First-principles data

With GGA-PBEsol, we obtain for Pt substituting for Pd in PdAl2 (Fm-3m) (25% Pt) (remark: doubtful) a density of states within about 0.4 eV of the Fermi energy of 0.339 states/eV per atom.
With rVV10, we obtain for a sheet of LuH2Br (R-3m) (1 layer) a calculated minimum direct band gap of 2.048 eV.
Calculations on the copper aluminum gallium telluride Cu3Al2GaTe6 (P31m) with GGA-PBEsol yield a ΔE_f of -0.20 eV per atom.
Calculations on a (10-10)-oriented surface of MnNi5 intermetallic (P-62m) (7.4 Å slab) with r2SCAN meta-GGA yield a workfunction of 4.12 eV.
Calculations on Sn3PtS6Se2 (P3m1) with rMS-RPBEl yield a calculated largest spacing between adjacent energy levels near the Fermi level of 0.507 eV and a calculated energy of the lowest unoccupied state relative to the highest occupied state of 0.507 eV.
With GFN1-xTB (tight binding), we obtain for Mo3S3Se2Te (P3m1) (remark: doubtful: it relaxed to a cell whose proportions differ from the given one's by over 8%) a calculated energy of the lowest unoccupied state relative to the highest occupied state of 0.199 eV.
With DFT-LDA, we obtain for Lu substituting for La (site 2 of 2) in La3Pt2Ge4 (C2/m) (11.1% Lu) a density of states within about 0.4 eV of the Fermi energy of 0.554 states/eV per atom.
Calculations on Ti4CoNi3 intermetallic (Amm2) with r2SCAN+rVV10 yield a density of states within about 0.4 eV of the Fermi energy of 0.801 states/eV per atom.
Calculations on Cr3Au5 intermetallic (Cmmm) with PET-OMat-S (machine-learned potential) (remark: not the ground state) yield a ΔE_f of 0.13 eV per atom.
With HLE17, we obtain for the point defect Au_Pt (site 1 of 4) in Sc2Pt9Ni intermetallic (P4/mmm) (1/18 substitution) (remark: doubtful) a total spin moment m_s of the cell of 2.698 Bohr magnetons and a max. atomic spin moment m_s of 0.865 Bohr magnetons.
Calculations on a two-dimensional crystal of VSnS2Se2 (Pm) (2-layer stack) with r2SCAN meta-GGA yield a net magnetic moment μ of 0.18 Bohr magnetons per atom.
With MACE-MPA-0 (machine-learned potential), we obtain for the point defect As_Cr in rocksalt chromium mononitride (Fm-3m) (1/16 substitution) (remark: not the ground state) an energy of substitution of 3.36 eV.
Calculations on the (010) surface of Ba2CaAg2S4 (C2/m) (6.1 Å film) with HSE12 (remark: doubtful: it includes the strain energy of another functional's geometry) yield a surface energy per unit area of 0.89 J/m2.
With GGA-PBEsol, we obtain for La4PtSeTeS (Imma) a calculated bandgap of 0.00 eV.
Calculations on the point defect V_Ti^0 in TiGe3O8 (P2/m) (48-atom supercell) with DD-RSH-CAM (remark: doubtful) yield a calculated largest spacing between adjacent energy levels near the Fermi level of 1.930 eV.
Calculations on the point defect Si_Al in Pd2Al intermetallic (Pnma) (1/8 substitution) with GGA-PBEsol yield a lattice parameter a of 5.406 Å, a b-axis length of 4.037 Å, a lattice constant c of 7.750 Å, a mean dopant-site bond length (CN = 10) of 2.610 Å and a volumetric strain based on volume per atom of -0.310 %.